{"compound": "CdRu3Ta8", "space_group": "P4/mmm, no. 123", "method": "DFT (LDA)", "remark": "doubtful: it includes the strain energy of another functional's geometry", "formation energy [eV/atom]": -0.07}